Computed values

monoclinic HfO<sub>2</sub>, silicon atom occupying a hafnium lattice site next to a zirconium atom occupying a hafnium lattice site (Si<sub>Hf</sub>–Zr<sub>Hf</sub>), charge +1, spin 1/2, about C1 symmetry, nucleus: Hf with 7 O at 2.05 to 2.23 Å, 2.18 Å from the atom with the most spin by DD-PBE0 on HSE06 geometries -> local spin population from Voronoi analysis -0.005 electrons
4H-SiC, iridium interstitial (Ir<sub>i</sub>), 4H polytype, charge 0, spin 1/2, about C1 symmetry, nucleus: Si with 4 C at 1.80 to 1.89 Å, 5.38 Å from the atom with the most spin by DFT-HSE06 -> local spin population from Voronoi analysis 0.006 electrons, N<sub>s</sub>↑ − N<sub>s</sub>↓ in the atom's PAW sphere 0.002 electrons, l = 1 component of the spin population in the atom's PAW sphere 0.003 electrons, d-projected spin magnetization within the atom's PAW sphere 0.001 electrons
diamond cubic Si [Fd-3m], Sb on Si's site next to Se on Si's site, charge 0, spin 1/2, about C3v symmetry, nucleus: Si with 4 Si at 2.34 to 2.36 Å, 5.79 Å from the atom with the most spin, mean of 3 alike by r2SCAN on HSE06 geometries (remark: probably depends on the cell's size) -> local spin population from Voronoi analysis 0.006 electrons